Calculated properties

Within HSE06+D3, InSeBr [Pmmn] is found to have a net moment of 0.00 μB per atom.